Mo(110)-(2×1) with 0.5 ML of O in threefold hollow sites, surface O atom (bonded to 3 Mo, and to Si of the adsorbate; 0.3 Å above the adsorbate-free surface's top heavy atom) beside reacted SiHCl3 (split into Cl2HSi (on O) and Cl (on Mo)), adsorbed at a surface density of 0.89 × 10¹⁴ per cm² by r2SCAN+rVV10 (remark: other products may be lower) => length of the shortest oxygen–molybdenum bond 2.15 Å, longest O–Mo bond length 2.25 Å, O–Si bond length to the adsorbate 1.65 Å